First-principles data

| Formula | Symmetry | Case | Method | Result |
|---|---|---|---|---|
| HfNiSi | F-43m | - | DFT-r2SCAN | highest phonon frequency 350 cm-1; highest longitudinal phonon frequency at gamma 319 cm-1; mean phonon frequency 226 cm-1; Debye temperature of the mean phonon frequency 434 K; widest phonon gap 64 cm-1; zero point energy 42.1 meV/atom |
| wolframite-type gallium orthoniobate | - | mobile electrons | HSE06 with spin–orbit coupling | Seebeck coefficient at 300 K (doping 1e+18 per cm³) -570 μV/K; Seebeck coefficient at 300 K (doping 1e+19 per cm³) -373 μV/K; Seebeck coefficient at 300 K (doping 1e+20 per cm³) -187 μV/K; Seebeck coefficient at 300 K (doping 1e+21 per cm³) -90 μV/K |
| Sr2MgRhO6 | I4/m | - | DFT-r2SCAN | mean phonon frequency (Sr) 122 cm-1; mean phonon frequency (Mg) 336 cm-1; mean phonon frequency (Rh) 275 cm-1; mean phonon frequency (O) 394 cm-1 |
| SrAgF4 | I4/mcm | - | DFT-r2SCAN | mean on site force constant (Ag) 225 N/m; mean on site force constant (Sr) 132 N/m; mean on site force constant (F) 87 N/m |